Computed values

Compound, Symmetry, System, Functional, Remark, "E_f(q = +1, EF = E_VBM) [eV]", "E_f(q = 0, EF = E_VBM) [eV]", "E_f(q = -1, EF = E_VBM) [eV]", "E_f(q = -2, EF = E_VBM) [eV]"
Rb4ThMo4O16, C2/c, "niobium-on-thorium substitution (Nb_Th), at the allowed chemical potentials that minimize its formation energy", r2SCAN with HSE06 band edges, further charges may be stable, -2.00, 1.68, 6.06, 11.17